fluorinated (0001)-oriented alpha-phase Al2O3, fluorine areal density 10.2×10¹⁴ cm⁻², top Al atom (originally bonded to 3 F and 3 O) carrying 2 hfac (the surface has 2 F fewer), after surface restructuring, in a cell of 1.37 nm² by r2SCAN+rVV10 (remark: a state may be metastable; the surface has many rebuilt forms, and lower ones may exist) → outward relaxation of the Al atom 0.01 angstrom